Simulation summary

* ScN (Fm-3m), (111) CTB centred on a cation layer, with a periodicity of 28 Å: TASK on r²SCAN geometries (remark: not checked against measurements) calculated energy gap Eg of the pristine crystal (no fault) 0.745 eV
* RhHF5* + H* -> RhF5* + H2* on Rh (111): r²SCAN+rVV10//rev-vdW-DF2 (remark: the same calculation in rev-vdW-DF2 missed its lab check; only an estimate, as no saddle converged; the slab's lower magnetic state isn't used) transition-state energy relative to the separately adsorbed reactants 0.65 eV
* gaseous RuO2H, name: hydridodioxoruthenium: ωB97M-V//ωB97X-D3(BJ) E(cation//rearranged cation) − E(cation//neutral) -2.07 eV, change in anion energy upon geometry optimization from the neutral structure -0.26 eV
* diamond cubic Si (Fd-3m), interstitial W, charge +1, spin 1/2, about C3v symmetry, nucleus: Si with 4 Si at 2.34 to 2.35 Å, 4.84 Å from the atom with the most spin: PBEsol on HSE06 geometries (remark: sensitive to the k-mesh) ∫(ρ↑ − ρ↓) dV over the atom's Voronoi cell 0.030 electrons
* polar orthorhombic (Pca21) Hf0.5Zr0.5O2 with V on 6.25% of the cation sites and N on 3.12% of the anion sites, stress-free, one quasi-random Hf15Zr15V2O62N2 cell, single domain, axis 1 the long one and 3 along the polarization as counted from fluorite: HSE06 (remark: not checked against measurements) stress-form piezoelectric constant (e31) -2.79 C/m2, stress-form piezoelectric constant (e32) -1.78 C/m2, stress-form piezoelectric constant (e15) -0.57 C/m2, stress-form piezoelectric constant (e24) 0.54 C/m2
* Si(NH2)2F-NHSiH3 + HF reaction in water (Si–N bond breaking, silicon nitride cluster model), no further explicit waters, etchant at 1 mol/L, associative path: ωB97M-V/SMD//B3LYP-D4 (remark: this method missed its lab check) G(reactant complex) − G(separated reactants) at 25 °C -7.2 kJ/mol, ΔG at 25 °C from the separated reactants to the first transition state (Si–F bond formation with hydrogen transfer) 49.1 kJ/mol, G(adduct intermediate) − G(separated reactants) at 25 °C -41.4 kJ/mol, ΔG‡(TS2) with respect to the separated reactants for Si–N bond scission at 25 °C -40.8 kJ/mol, ΔG of the product complex vs. separated reactants (25 °C) -49.1 kJ/mol
* antiperovskite TlCa3N, DFT-r2SCAN optimised crystal structure: r2SCAN resistivity–mean free path product, constant-λ approximation 17.2 ×10⁻¹⁶ Ω m²
* bare W(110) surface, reaction Si(OH)(OtBu)3 → Si(OH)(OtBu)2* + OtBu* (Si(OH)(OtBu)3 = tris(tert-butoxy)(hydroxy)silane), 1.13 nm² supercell, gas pressure 10 Pa: transition-state theory on optB88-vdW//r²SCAN+rVV10 (remark: r2SCAN+rVV10 missed its lab check on sticking probabilities; crowded by its periodic images; with estimated vibrations) log10 of the rate constant of the reverse reaction in s⁻¹ at 250 °C -0.2, base-10 logarithm of the reactive sticking coefficient, 250 °C 0.0
* gaseous CuH, name: copper monohydride: binary-encounter-Bethe (BEB) theory on Hartree-Fock orbitals with an ωB97M-V threshold (remark: not checked against measurements; Hartree-Fock's electronic state may differ from DFT's) maximum total electron-impact ionization cross section 3.83 Å², electron ionization (EI) cross-section peak energy 102 eV
* PbHgSr (P6_3mc), DFT-r2SCAN optimised crystal structure: r²SCAN with spin–orbit coupling a-axis ρ₀λ figure of merit in the constant-mean-free-path approximation 75.9 ×10⁻¹⁶ Ω m², c-axis ρ₀λ figure of merit in the constant-mean-free-path approximation 99.3 ×10⁻¹⁶ Ω m², resistivity-mean free path product ρλ in the constant-λ approximation (from the orientationally averaged conductivity) 82.4 ×10⁻¹⁶ Ω m²
* IrHF5* + H* -> IrF5* + H2* on Ir (111): r²SCAN+rVV10//rev-vdW-DF2 (remark: this method puts whole depositions too far uphill) ΔEr (each adsorbed species calculated separately) 0.40 eV
* Ru (P63/mmc), Rh on Ru's site at the I2 stacking fault on (0001): r2SCAN (remark: not checked against measurements) segregation energy at the site closest to the fault plane (negative = bound) -0.162 eV
* amorphous In-Ga-Zn-O (In:Ga:Zn = 2:1:1), In atom (bonded to 5 O; to 6 O without the defect; 2.14 Å from the defect) at an O vacancy (charge 0; the missing O was bonded to 3 In and 1 Zn; nearest metals Zn at 1.8 Å, In at 1.9 Å, In at 2.1 Å, In at 2.2 Å and In at 3.6 Å): r2SCAN (remark: not checked against measurements; a learned potential made the glass; includes a lasting rearrangement of the glass; with the core hole its sign may differ) initial-state indium 1s core-electron binding energy minus its mean value in the film without defects 0.51 eV, initial-state In 1s core-level binding energy shift relative to the same atom in the defect-free structure 0.36 eV
* α-cristobalite SiO2(101) with 2.4 OSiMe3 and 2.4 OH per nm², recoil ejection of CH3 from the surface, whole CH3 group kicked along the outward surface normal, 1 C–Si bond to the surface, group's C atom 1.00 Å below the topmost atom, 1.63 nm² cell, 0 K: r²SCAN molecular dynamics (remark: not checked against measurements) residual outward E_trans of escaped CH3 (est., E_recoil = 5.055 eV) 0.17 eV, residual outward E_trans of escaped CH3 (est., E_recoil = 6.265 eV) 1.56 eV
* gaseous Ti(NEtMe)2, name: bis(ethylmethylamido)titanium: ωB97M-V//ωB97X-D3(BJ) (remark: spin-contaminated) Ti-centred 4s character of the orbital holding the additional electron in the structurally relaxed anion 52 %, Ti-centred 3d character of the orbital holding the additional electron in the structurally relaxed anion 23 %, contribution from outside the free atoms' occupied shells to the extra electron's orbital in the optimised anion 20 %, root-mean-square radius of the excess electron's orbital at the optimized anion geometry 2.8 Å
* an extra Mg atom in amorphous Ta2O5, charge +2, mean over cells: r2SCAN (remark: a learned potential made the glass) Bader atomic charge of Mg at the TS of the hop 1.77 e, total spin moment at the transition state (TS) of the hop 0 μ_B, shortest interatomic distance to Mg at the migration transition state 1.96 Å, E_strain(TS) of the amorphous host, migration 2.23 eV
* Lu-substituted wurtzite GaN (41.7% cation-site substitution), zero stress, one Ga28Lu20N48 SQS supercell, best unconstrained minimum-energy path found for switching 48 f.u.: HSE06 on r²SCAN+rVV10 geometries (remark: not checked against measurements) ferroelectric switching barrier 62.8 meV per formula unit
* aqueous-phase Si–N bond cleavage by H2O in the silicon nitride model cluster Si(NH2)2F-NHSiH3, microsolvated by 3 additional waters, in pure water, associative channel: PBE0-D3(BJ)/SMD//B3LYP-D4 (remark: this method missed its lab check; the change with temperature is unreliable; ωB97M-V's Si-N barriers are far below those from measured etch rates) lg(k/s⁻¹) per bond from Eyring theory in pure H2O at 80 °C 3.6, lg(k/s⁻¹) per bond from Eyring theory in pure H2O at 160 °C 3.3
* Al(CH3)2BrCl adsorbed on Al-terminated Al3Ta(110): rev-vdW-DF2 (remark: this method missed its lab check) energy of formation from Al(s), HBr(g), CH4(g), HCl(g) and H2(g) -2.81 eV
* the gas-phase reaction TaCl5 + SiH4 → TaHCl4 + SiH3Cl: PBE0-D3(BJ) (remark: not checked against measurements) enthalpy change of the reaction at 298 K 35.8 kJ/mol, reaction entropy at 298 K and 1 bar 29 J/(mol K)
* amorphous Ga-Zn oxide (Ga:Zn = 1:5), Zn atom (neighbours O at 1.95, 1.96, 1.98 and 2.12 Å; nearest metal Zn at 2.75 Å; 2.27 Å from the defect) at an O vacancy (charge +1; the missing O was bonded to 1 Ga and 3 Zn; nearest metals Ga at 1.8 Å, Zn at 2.3 Å, Zn at 2.3 Å, Zn at 2.4 Å and Zn at 3.5 Å): r2SCAN (remark: not checked against measurements; a learned potential made the glass; the isotropic part lacks core polarization; this form is never the stable one in HSE06) zinc-67 isotropic hyperfine constant -3.0 MHz, principal value of A(⁶⁷Zn) with the smallest magnitude -0.1 MHz, principal ⁶⁷Zn hyperfine coupling constant of intermediate magnitude -3.7 MHz, principal ⁶⁷Zn hyperfine coupling constant of largest magnitude -5.1 MHz
* InRhLu (Pnma), r²SCAN meta-GGA geometry, axes labelled c, a, b from longest to shortest: PBEsol + Boltzmann transport with a constant relaxation time (remark: the same calculation in r2SCAN missed its lab check on Hall coefficients for a constant mean free path; so anisotropic that a polycrystal's value can lie far from the mean) ordinary RH at 295 K (H ∥ a, low-field limit, negative if electron-like) 3.64 ×10⁻¹⁰ m³/C, low-field Hall coefficient R0 for H ∥ b at T = 295 K 4.97 ×10⁻¹⁰ m³/C, ordinary Hall coefficient R0 in the low-field limit (T = 295 K, H ∥ c, negative for electrons) 3.39 ×10⁻¹⁰ m³/C, direction-averaged ordinary low-field Hall coefficient RH at 295 K (negative for electrons) 4.00 ×10⁻¹⁰ m³/C
* bare Cu(111), one impact of a neutral 5 eV H atom, incident along the normal, aimed at a point 0.1 Å from the highest Cu atom, on a line that passes 0.10 Å from Cu at the top and 1.36 Å from Cu 2.1 Å below the top, slab at 0 K, at the moment of the greatest force on the projectile: r²SCAN molecular dynamics (remark: one trajectory, not a mean; leaves out the loss to the electrons, which may be larger) total force on the impinging particle 40.6 eV/Å, distance between the projectile and the nearest Cu atom 0.91 Å, height of the topmost host atom minus that of the projectile -0.90 Å
* Mo self-adatom at a close-packed step on Mo(110), Co impurities filling alternate edge positions: transition-state theory on r²SCAN+rVV10 with PBEsol's prefactor (remark: this method missed its lab check on barriers; the added element's arrangement is assumed) terrace hopping rate per path at 25 °C 6.1 s⁻¹, terrace hopping rate per path at 100 °C 1300 s⁻¹, terrace hopping rate per path at 250 °C 560000 s⁻¹, terrace hopping rate per path at 400 °C 1.6e+07 s⁻¹